Calculated properties

Crystal & Space group & Theory & Result & experiment \\
\hline
Y5GeBi4 & I4/m & r2SCAN+rVV10 & plasma energy ħω_p 2.97 eV; Fermi-surface rms average of v$_{F}$ 6.31 ×10⁵ m/s; λ × ρ$_{0}$ 37.0 ×10⁻¹⁶ Ω m²; plasma frequency along the direction where it is lowest 2.96 eV; largest principal plasma frequency 2.99 eV; resistivity–mean free path product along the best axis 36.6 ×10⁻¹⁶ Ω m² & - \\
MnNi$_{8}$Al$_{2}$ & C2/m & r²SCAN & plasma energy ħω_p 4.46 eV; Fermi-surface rms average of v$_{F}$ 3.68 ×10⁵ m/s; λ × ρ$_{0}$ 11.6 ×10⁻¹⁶ Ω m²; plasma frequency along the direction where it is lowest 4.24 eV; largest principal plasma frequency 4.71 eV; resistivity–mean free path product along the best axis 10.1 ×10⁻¹⁶ Ω m² & - \\
BaCdGe & P63/mmc & r²SCAN & plasma energy ħω_p 1.03 eV; Fermi-surface rms average of v$_{F}$ 3.66 ×10⁵ m/s; λ × ρ$_{0}$ 196 ×10⁻¹⁶ Ω m²; plasma frequency along the direction where it is lowest 0.58 eV; largest principal plasma frequency 1.20 eV; resistivity–mean free path product along the best axis 156 ×10⁻¹⁶ Ω m² & - \\
Mn$_{3}$Cr$_{2}$Te$_{8}$ & P$\bar{3}$m1 & r2SCAN+rVV10 & plasma energy ħω_p 2.33 eV; Fermi-surface rms average of v$_{F}$ 3.66 ×10⁵ m/s; λ × ρ$_{0}$ 36.1 ×10⁻¹⁶ Ω m²; plasma frequency along the direction where it is lowest 1.94 eV; largest principal plasma frequency 2.50 eV; resistivity–mean free path product along the best axis 31.2 ×10⁻¹⁶ Ω m² & - \\
Fe$_{3}$Co & Cmme & r²SCAN & plasma energy ħω_p 6.42 eV; Fermi-surface rms average of v$_{F}$ 5.51 ×10⁵ m/s; λ × ρ$_{0}$ 9.44 ×10⁻¹⁶ Ω m²; plasma frequency along the direction where it is lowest 6.32 eV; largest principal plasma frequency 6.52 eV; resistivity–mean free path product along the best axis 8.02 ×10⁻¹⁶ Ω m² & - \\
La$_{3}$Ni$_{3}$Si & C2/m & r²SCAN & plasma energy ħω_p 2.60 eV; Fermi-surface rms average of v$_{F}$ 2.70 ×10⁵ m/s; λ × ρ$_{0}$ 21.2 ×10⁻¹⁶ Ω m²; plasma frequency along the direction where it is lowest 1.76 eV; largest principal plasma frequency 2.99 eV; resistivity–mean free path product along the best axis 15.2 ×10⁻¹⁶ Ω m² & - \\
Hf$_{2}$Ir$_{5}$Sn & Pbam & r²SCAN & plasma energy ħω_p 2.56 eV; Fermi-surface rms average of v$_{F}$ 3.43 ×10⁵ m/s; λ × ρ$_{0}$ 27.5 ×10⁻¹⁶ Ω m²; plasma frequency along the direction where it is lowest 1.84 eV; largest principal plasma frequency 3.06 eV; resistivity–mean free path product along the best axis 19.9 ×10⁻¹⁶ Ω m² & - \\
Sc$_{4}$Mg$_{5}$Ag & P4/mmm & r²SCAN & plasma energy ħω_p 2.51 eV; Fermi-surface rms average of v$_{F}$ 2.46 ×10⁵ m/s; λ × ρ$_{0}$ 23.0 ×10⁻¹⁶ Ω m²; plasma frequency along the direction where it is lowest 1.92 eV; largest principal plasma frequency 2.75 eV; resistivity–mean free path product along the best axis 19.2 ×10⁻¹⁶ Ω m² & - \\
Hf5RuZn4 & P4/mmm & r²SCAN & plasma energy ħω_p 2.15 eV; Fermi-surface rms average of v$_{F}$ 3.44 ×10⁵ m/s; λ × ρ$_{0}$ 39.2 ×10⁻¹⁶ Ω m²; plasma frequency along the direction where it is lowest 2.08 eV; largest principal plasma frequency 2.19 eV; resistivity–mean free path product along the best axis 39.2 ×10⁻¹⁶ Ω m² & - \\
Ca$_{2}$Ir$_{4}$Ga$_{3}$Sn & P$\bar{4}$m2 & r²SCAN & plasma energy ħω_p 4.15 eV; Fermi-surface rms average of v$_{F}$ 5.67 ×10⁵ m/s; λ × ρ$_{0}$ 16.6 ×10⁻¹⁶ Ω m²; plasma frequency along the direction where it is lowest 2.90 eV; largest principal plasma frequency 4.65 eV; resistivity–mean free path product along the best axis 13.2 ×10⁻¹⁶ Ω m² & - \\
Ba$_{2}$Pd$_{6}$BiAs & R$\bar{3}$m & r²SCAN & plasma energy ħω_p 2.71 eV; Fermi-surface rms average of v$_{F}$ 3.46 ×10⁵ m/s; λ × ρ$_{0}$ 25.4 ×10⁻¹⁶ Ω m²; plasma frequency along the direction where it is lowest 2.20 eV; largest principal plasma frequency 2.93 eV; resistivity–mean free path product along the best axis 22.5 ×10⁻¹⁶ Ω m² & - \\
Y6ScTe8 & Fm-3m & r2SCAN+rVV10 & plasma energy ħω_p 3.77 eV; Fermi-surface rms average of v$_{F}$ 5.82 ×10⁵ m/s; λ × ρ$_{0}$ 21.7 ×10⁻¹⁶ Ω m² & - \\
TaVPdAu & P4mm & r²SCAN & plasma energy ħω_p 1.92 eV; Fermi-surface rms average of v$_{F}$ 2.45 ×10⁵ m/s; λ × ρ$_{0}$ 36.9 ×10⁻¹⁶ Ω m²; plasma frequency along the direction where it is lowest 1.50 eV; largest principal plasma frequency 2.10 eV; resistivity–mean free path product along the best axis 31.3 ×10⁻¹⁶ Ω m² & - \\
MgPt$_{2}$Zn$_{3}$ & P6/mmm & r²SCAN & plasma energy ħω_p 5.25 eV; Fermi-surface rms average of v$_{F}$ 7.14 ×10⁵ m/s; λ × ρ$_{0}$ 14.1 ×10⁻¹⁶ Ω m²; plasma frequency along the direction where it is lowest 4.08 eV; largest principal plasma frequency 7.03 eV; resistivity–mean free path product along the best axis 9.48 ×10⁻¹⁶ Ω m² & - \\
Pd3AuBi8 & R-3 & r2SCAN+rVV10 & plasma energy ħω_p 3.91 eV; Fermi-surface rms average of v$_{F}$ 6.14 ×10⁵ m/s; λ × ρ$_{0}$ 21.0 ×10⁻¹⁶ Ω m²; plasma frequency along the direction where it is lowest 3.89 eV; largest principal plasma frequency 3.95 eV; resistivity–mean free path product along the best axis 21.0 ×10⁻¹⁶ Ω m² & - \\
LaSc$_{2}$Pd$_{2}$ & I4/mmm & r²SCAN & plasma energy ħω_p 3.47 eV; Fermi-surface rms average of v$_{F}$ 2.94 ×10⁵ m/s; λ × ρ$_{0}$ 13.2 ×10⁻¹⁶ Ω m²; plasma frequency along the direction where it is lowest 3.23 eV; largest principal plasma frequency 3.58 eV; resistivity–mean free path product along the best axis 12.5 ×10⁻¹⁶ Ω m² & - \\
Mg$_{4}$PdCu & I422 & r²SCAN & plasma energy ħω_p 6.71 eV; Fermi-surface rms average of v$_{F}$ 9.30 ×10⁵ m/s; λ × ρ$_{0}$ 10.7 ×10⁻¹⁶ Ω m²; plasma frequency along the direction where it is lowest 6.18 eV; largest principal plasma frequency 6.95 eV; resistivity–mean free path product along the best axis 10.4 ×10⁻¹⁶ Ω m² & - \\
Ta$_{2}$Mo$_{3}$ & R$\bar{3}$m & r²SCAN & plasma energy ħω_p 6.11 eV; Fermi-surface rms average of v$_{F}$ 7.30 ×10⁵ m/s; λ × ρ$_{0}$ 10.3 ×10⁻¹⁶ Ω m²; plasma frequency along the direction where it is lowest 5.40 eV; largest principal plasma frequency 6.44 eV; resistivity–mean free path product along the best axis 9.41 ×10⁻¹⁶ Ω m² & - \\
LaCu$_{3}$Ga$_{2}$ & P6$_{3}$/mmc & r²SCAN & plasma energy ħω_p 4.85 eV; Fermi-surface rms average of v$_{F}$ 5.88 ×10⁵ m/s; λ × ρ$_{0}$ 13.0 ×10⁻¹⁶ Ω m²; plasma frequency along the direction where it is lowest 4.14 eV; largest principal plasma frequency 5.16 eV; resistivity–mean free path product along the best axis 11.8 ×10⁻¹⁶ Ω m² & - \\
elemental rubidium (Rb) & Im$\bar{3}$m & r²SCAN & plasma energy ħω_p 3.82 eV; Fermi-surface rms average of v$_{F}$ 7.89 ×10⁵ m/s; λ × ρ$_{0}$ 26.4 ×10⁻¹⁶ Ω m² & plasma energy 3.65 eV (from optical plasma edge, core polarisation neglected) \\
Ca$_{8}$Au$_{2}$Ga & Cm & r²SCAN & plasma energy ħω_p 2.10 eV; Fermi-surface rms average of v$_{F}$ 3.10 ×10⁵ m/s; λ × ρ$_{0}$ 36.4 ×10⁻¹⁶ Ω m²; plasma frequency along the direction where it is lowest 2.00 eV; largest principal plasma frequency 2.17 eV; resistivity–mean free path product along the best axis 33.9 ×10⁻¹⁶ Ω m² & - \\
Fe2SnSb2 & C2/c & r²SCAN & plasma energy ħω_p 2.21 eV; Fermi-surface rms average of v$_{F}$ 2.57 ×10⁵ m/s; λ × ρ$_{0}$ 28.7 ×10⁻¹⁶ Ω m²; plasma frequency along the direction where it is lowest 1.93 eV; largest principal plasma frequency 2.40 eV; resistivity–mean free path product along the best axis 24.6 ×10⁻¹⁶ Ω m² & - \\
Y$_{2}$Se$_{5}$ & Cmcm & r2SCAN+rVV10 & plasma energy ħω_p 6.21 eV; Fermi-surface rms average of v$_{F}$ 15.3 ×10⁵ m/s; λ × ρ$_{0}$ 19.5 ×10⁻¹⁶ Ω m²; plasma frequency along the direction where it is lowest 0.12 eV; largest principal plasma frequency 7.66 eV; resistivity–mean free path product along the best axis 12.9 ×10⁻¹⁶ Ω m² & - \\
BaHf$_{4}$Se$_{8}$ & R$\bar{3}$m & r2SCAN+rVV10 & plasma energy ħω_p 2.87 eV; Fermi-surface rms average of v$_{F}$ 5.37 ×10⁵ m/s; λ × ρ$_{0}$ 32.8 ×10⁻¹⁶ Ω m²; plasma frequency along the direction where it is lowest 0.76 eV; largest principal plasma frequency 3.48 eV; resistivity–mean free path product along the best axis 22.5 ×10⁻¹⁶ Ω m² & - \\